Calculated properties

Q: What does HSE06+D3(BJ) give for AsS in Fm-3m (remark: doubtful: it includes the strain energy of another functional's geometry)?
A: The energy relative to the C2/c phase is 419.7 meV per atom.

Q: What does DFT (LDA) give for AgSbS2 in R-3m?
A: The energy relative to the C2/c phase is 8.76 meV per atom.